Calculated properties

Calculations on a neutral aluminum antisite on the phosphorus site (Al_P) (site 3 of 7) in Ga6Al2NP7 (Pm) (32 atoms per supercell, pure elements as reference) with DFT (r2SCAN) yield a formation energy of 3.51 eV. Calculations on a neutral Cu interstitial in MgMn2Cl6 (C2/m) (36-atom cell, from the pure elements) with hybrid DFT (HSE06) (remark: not the ground state; doubtful: it includes the strain energy of another functional's geometry) yield a formation energy of 3.13 eV. With hybrid DFT (HSE06), we obtain for a neutral Ga vacancy (site 3 of 4) in Ga9NAs8 (P31m) (36-atom cell, from the pure elements) (remark: doubtful: it includes the strain energy of another functional's geometry) a formation energy of 3.99 eV. Calculations on a neutral yttrium antisite on the iridium site (Y_Ir) in MgYIr4 (F-43m) (24 atoms per supercell, pure elements as reference) with WC (remark: doubtful: it includes the strain energy of another functional's geometry) yield a formation energy of 0.81 eV. Calculations on a neutral Ge-on-Se antisite (site 3 of 5) in SnGe5SSe5 (Pm) (24-atom cell, from the pure elements) with DFT (r2SCAN) yield a formation energy of 1.66 eV. With rVV10, we obtain for a neutral vacancy on the sulfur sublattice (V_S) (site 1 of 7) in P2S7 (P-1) (supercell size: 36 atoms, chemical potential limit: P-rich) a formation energy of 1.23 eV. Calculations on a neutral vacancy on the nitrogen sublattice (V_N) (next to 1 Al) in ordered In1.5Al1.5N2P (P1) (24 atoms per supercell, pure elements as reference) with optB88-vdW (remark: doubtful: it includes the strain energy of another functional's geometry) yield a formation energy of 2.34 eV. Calculations on the neutral hafnium self-interstitial (Hf_i) in Hf5Ga2C3 (P-1) (30 atoms per supercell, pure elements as reference) with DFT (r2SCAN) (remark: doubtful: it includes the strain energy of another functional's geometry) yield a formation energy of 1.69 eV. With MACE-MPA-0+D3(BJ) (machine-learned potential), we obtain for a neutral vacancy on the oxygen sublattice (V_O) (next to 1 Mg, 2 Si and 1 Zn) in ordered Mg0.5Zn1.5SiO4 (Imm2) (28 atoms per supercell, pure elements as reference) a formation energy of 6.63 eV. With DFT (r2SCAN), we obtain for a neutral vacancy on the rubidium sublattice (V_Rb) (7-fold site) in Rb3RhF6 (P-1) (30 atoms per supercell, pure elements as reference) a formation energy of 3.83 eV. Calculations on a neutral molybdenum antisite on the tantalum site (Mo_Ta) (site 2 of 2) in ZrTa2MoS8 (Pmm2) (24 atoms per supercell, pure elements as reference) with DFT-PBEsol (remark: doubtful: it includes the strain energy of another functional's geometry) yield a formation energy of 0.78 eV. Calculations on a neutral vacancy on the iridium sublattice (V_Ir) in SrIr2Si2 (I4/mmm) (25 atoms per supercell, pure elements as reference) with mBEEF (remark: doubtful: it includes the strain energy of another functional's geometry) yield a formation energy of 2.36 eV. Calculations on a neutral vacancy on the zirconium sublattice (V_Zr) (20-fold site) in Zr3Pd2Zn7 (C2/m) (36 atoms per supercell, pure elements as reference) with r²SCAN+rVV10+SOC (remark: doubtful: it includes the strain energy of another functional's geometry) yield a formation energy of 3.91 eV. With DFT (r2SCAN), we obtain for a neutral zinc antisite on the lanthanum site (Zn_La) in La2AgZn4Ge3 (P-4m2) (30 atoms per supercell, pure elements as reference) a formation energy of 3.65 eV. Calculations on a neutral vacancy on the potassium sublattice (V_K) in CsKS (P4/nmm) (24 atoms per supercell, pure elements as reference) with DFT (r2SCAN) yield a formation energy of 2.77 eV. Calculations on a neutral indium antisite on the arsenic site (In_As) (next to 4 In) in ordered In0.6Al0.4P0.6As0.4 (Imm2) (30 atoms per supercell, pure elements as reference) with DFT (r2SCAN) yield a formation energy of 2.51 eV.